When a 5-layer stack of BN in Ab Ca Ac Ba Ab stacking (sites lettered from the bottom, anions in capitals) is calculated with r²SCAN+rVV10 (remark: not checked against measurements), the interlayer binding energy per unit area per interface is 21.44 meV Å⁻², the electrostatic potential offset between vacuum plateaus (top minus bottom) is -245.9 mV and the vertical 2D polarization (up is positive) is -2.177 pC/m.
When elemental tantalum (Im-3m) (under isotropic tensile stress) is calculated with r2SCAN meta-GGA (remark: past the first instability in r2SCAN), the volumetric strain at 20% mean normal strain is 72.8 % and the volumetric strain at 22% mean normal strain is 81.6 %.
We ran transition-state theory on RPBE on a single cobalt adatom at an A-type step, with its square microfacet, on Ni(111) (remark: the same calculation in r2SCAN+rVV10 missed its lab check on barriers) and found that its k_terrace per path for hopping (T = 25 °C) is 6.1e+10 s⁻¹.
When the reaction SiH2Cl2(g) → SiHCl2* + H* (dissociative adsorption; SiHCl2 goes to the Ge atom and H to the Si atom) at two bonded surface atoms (bare Si and bare Ge) on otherwise H-passivated Si(110) surface (1.25 nm² surface cell) is calculated with transition-state theory on HSE06-D3(BJ)//r²SCAN+rVV10 (remark: r2SCAN+rVV10 missed its lab check on barriers), the decadic logarithm of the rate per available site in 1/s, from the gas phase over the barrier, at 1 Torr and 400 °C is 1.5, the decadic logarithm of the rate per available site in 1/s, from the gas phase over the barrier, at 1 Torr and 600 °C is 1.5, the decadic logarithm of the rate per available site in 1/s, from the gas phase over the barrier, at 1 Torr and 800 °C is 1.4, the decadic logarithm of the rate per available site in 1/s, from the gas phase over the barrier, at 1 Torr and 1000 °C is 1.5, the log10[k(400 °C)/s⁻¹], starting from the adsorbed state is 8.5 and the log10[k(600 °C)/s⁻¹], starting from the adsorbed state is 9.2.
When the reaction Ru(EtCp)(dmpd)* → Ru(EtCp)* + dmpd* on Ru(0001) precovered with 5.0 H per nm² (1.59 nm² cell, dmpd: 2,4-dimethylpentadienyl) is calculated with r²SCAN+rVV10//rev-vdW-DF2 (remark: the same calculation in rev-vdW-DF2 missed its lab check on clean surfaces' barriers; the search may have missed a lower arrangement of the layer; DFT didn't follow the whole path; the clean surface's value is doubtful), the difference in gas-referenced transition-state energy between the covered and clean surfaces (covered − clean) is -0.06 eV.
We ran HSE06 ΔSCF on r²SCAN geometries on a substitutional Al impurity at the Ga site paired with interstitial H (Al_Ga–H_i) in β-gallium sesquioxide (charge +1, on the Ga site with 6 O at 1.94 to 2.08 Å, atom: Ga with 4 O at 1.81 to 1.94 Å, 2.3 Å from the defect) (remark: such values missed their lab check, which had only other elements) and found that its gallium 2p core-electron binding energy minus its value at the same site in the defect-free lattice is 0.79 eV and its ΔE_B(Ga 2p) relative to the perfect-crystal Ga site average is 0.84 eV.
When wurtzite-structure Al0.75Sc0.25N with 18.8% cation-site occupancy by titanium and 6.25% charge-compensating metal-site vacancies (fully relaxed Al24Sc12Ti9N48 supercell, one special quasi-random structure) is calculated with HSE06 hybrid DFT (remark: the same calculation in r2SCAN+rVV10 missed its lab check), the high-frequency relative permittivity ε_∞ perpendicular to c is 5.35 and the electronic dielectric constant along [0001] is 5.66.
We ran rev-vdW-DF2 on the reaction Mo((CH3)3CN)2(N(CH3)2)2(g) + 2/3 Si3H8(g) → MoSi2(s) + 2 CH3C(CH2)CH3(g) + 2 CH3NCH2(g) + 14/3 H2(g) + N2(g) (remark: this method missed its lab check, putting depositions too far uphill) and found that its electronic energy change of the reaction, ΔE is 2.05 eV, its free energy of reaction, ΔG_r, at 200 °C and a partial pressure of 1 bar for each gas is -3.87 eV, its free energy of reaction, ΔG_r, at 300 °C and a partial pressure of 1 bar for each gas is -4.92 eV and its free energy of reaction, ΔG_r, at 400 °C and a partial pressure of 1 bar for each gas is -5.98 eV.
We ran r²SCAN on HSE06 geometries on B on Si's site next to interstitial Cr in diamond cubic Si (Fd-3m) (charge +1, spin 2, about Cs symmetry, nucleus: B with 4 Si at 2.09 to 2.19 Å and 1 Cr at 2.23 Å, part of the defect, 2.23 Å from the atom with the most spin) (remark: in a test radical the isotropic part was over 25% off the all-electron value) and found that its isotropic ¹¹B hyperfine coupling constant is -8.36 MHz and its ¹¹B anisotropic hyperfine constant b (A∥ = a + 2b) is -1.14 MHz.
When C interstitial at the asymmetric Σ23 (5 -14 3)/(-5 -13 6) grain boundary in bcc Mo (40.5° misorientation) (MLFF-screened site, rank 1 out of 82 counting from the most stable, areal solute concentration 0.66 atoms/nm²) is calculated with r2SCAN meta-GGA (remark: not checked against measurements), the solute segregation energy with respect to the most stable solute site in bulk Mo (negative for attraction) is -2.64 eV.
When the gas-phase dissociative electron attachment e⁻ + VO(OMe)3 → V(OMe)3⁻ + O is calculated with ωB97M-V//ωB97X-D3(BJ) (remark: not checked against measurements), the 0 K thermochemical threshold energy is 5.00 eV.
We ran r²SCAN+rVV10 on a polar o-phase (Pca21) Hf0.5Zr0.5O2 (101) film with 8 layers of metal ions and vacuum on both sides (+1.5% in-plane biaxial strain, no adsorbates, polar axis along [001], Hf and Zr on alternating planes) (remark: this method missed its lab check; it may have no barrier to the lower form; only metastable) and found that its interlayer relaxation between cation layers 1 and 2 relative to the bulk (numbered from the positive polar surface) is -28.1 %, its interlayer relaxation between cation layers 2 and 3 relative to the bulk (numbered from the positive polar surface) is 15.3 %, its interlayer relaxation between cation layers 3 and 4 relative to the bulk (numbered from the positive polar surface) is -7.6 %, its interlayer relaxation between cation layers 4 and 5 relative to the bulk (numbered from the positive polar surface) is 1.4 %, its interlayer relaxation between cation layers 5 and 6 relative to the bulk (numbered from the positive polar surface) is 1.1 % and its interlayer relaxation between cation layers 6 and 7 relative to the bulk (numbered from the positive polar surface) is 6.6 %.